Calculated properties

LAK on r2SCAN geometries predicts that an O atom (bonded to 1 In, 1 Ga and 1 Zn; to 1 In, 1 Ga and 2 Zn without the defect; 2.49 Å from the defect) at an O vacancy (charge 0; the missing O was bonded to 2 Ga and 1 Zn; nearest metals In at 2.1 Å, Zn at 2.1 Å, Ga at 2.2 Å, Ga at 2.9 Å and In at 3.2 Å) in amorphous InGaZnO4 (remark: such values missed their lab check; a learned potential made the glass) has a quadrupole coupling C_Q of ¹⁷O of 3.84 MHz.